* 4H-SiC, Sc<sub>Si</sub>-C<sub>i</sub> complex, 4H polytype, charge -1, Cs symmetry: HSE06 at r²SCAN's lattice bond length r(C–C) in the defect center 1.350 Å